Computed values

| Compound | Case | Method | Remark | Result |
|---|---|---|---|---|
| clean (0001) facet of Ru | reaction RuO4 → RuO3* + O* at a full inhibitor layer of trichloro(propyl)silane (bound by Si(nPr)Cl3 → SiC3H7Cl* + 2 Cl*; 1.3 per nm²), 1.57 nm² cell | optB88-vdW//r2SCAN+rVV10 | not checked against measurements; other bonds change too | reaction energy (from the separated reactants to the adsorbed products) -5.19 eV |
| a-SiO$_2$ (4.1 OH/nm²) | reaction O-H* + Ru(tmm)(CO)3 → O-Ru(CO)3(tmm·H)* (Ru(tmm)(CO)3 = tricarbonyl(trimethylenemethane)ruthenium) at a full inhibitor layer of trimethoxy(propyl)silane (bound by Si(nPr)(OMe)3 + H* → SiC5H13O2* + CH4O; 2.8 per nm²), less one molecule per cell,, 1.45 nm² cell | r2SCAN+rVV10 | not checked against measurements; one patch of a glass that a learned potential made; the slab has a lower form | reaction energy (from the separated reactants to the adsorbed products) -0.36 eV |
| the reaction Al(acac)(CH3)* → Al(CH3)* + acac* on Rh(111) | acac: acetylacetonate | r2SCAN+rVV10//rev-vdW-DF2 | this method puts whole depositions too far uphill; the slab's lower magnetic state isn't used | reaction energy (each species adsorbed separately) 1.11 eV |
| loss of one H atom from adsorbed Mo(C$_2$H$_5$)Br$_3$ to the Mo(110) surface, leaving Mo(C$_2$H$_4$)Br$_3$* and H* | - | optB88-vdW//rev-vdW-DF2 | this method puts whole depositions too far uphill | reaction energy (each species adsorbed separately) -0.68 eV |
| amorphous Si$_3$N$_4$ surface with 4.3 NH$_2$ nm⁻² and 4.3 NH nm⁻² | reaction HCOOH → O2CH* + H* (by O-H scission, opening one of the surface's Si-N bonds), 1.16 nm² cell | rev-vdW-DF2//r2SCAN+rVV10 | not checked against measurements; its edge-sharing tetrahedra may be unusually reactive; one patch of a glass that a learned potential made; the slab has a lower form | reaction energy (from the separated reactants to the adsorbed products) -0.81 eV |
| bare anatase TiO2(101) | etch step (*Cl)2(*O)(*OH)TiCl2 → the surface without it + TiCl4(g) (TiCl4 leaving; once the site has reacted with 4 HCl), 1.16 nm² cell | ωB97M-V//r2SCAN+rVV10 | not checked against measurements | reaction energy (to the separated products) 1.86 eV; reaction energy (to the adsorbed products, before desorption) 1.15 eV; desorption energy of the gaseous product 0.71 eV |
| loss of one H atom from adsorbed BHCl$_2$ to the W(110) surface, leaving BCl$_2$* and H* | - | optB88-vdW//rev-vdW-DF2 | not checked against measurements | reaction energy (each species adsorbed separately) 0.13 eV |
| loss of one H atom from adsorbed CH$_3$C(C)CH$_2$ to the Ir(111) surface, leaving CH$_3$C(C)CH* and H* | - | r2SCAN+rVV10//rev-vdW-DF2 | not checked against measurements | reaction energy (each species adsorbed separately) -0.04 eV |
| surface reaction SiN(CH$_3$)$_2$* + H* → HN(CH$_3$)$_2$* + Si* on the Si-terminated NiSi$_2$(111) surface | - | RPBE//rev-vdW-DF2 | not checked against measurements | reaction energy (each species adsorbed separately) -0.16 eV |